[r²SCAN] α-alumina in R-3c, (Si_Al + C_Al) complex, defect charge of +2 (remark: such values missed their lab check, which had only other elements): mean initial-state Al 2p binding energy shift of 2 atoms at 3.1 Å from the defect centre, relative to the pristine crystal = 0.30 eV, mean initial-state Al 2p binding energy shift of 3 atoms at 3.8 Å from the defect centre, relative to the pristine crystal = 0.98 eV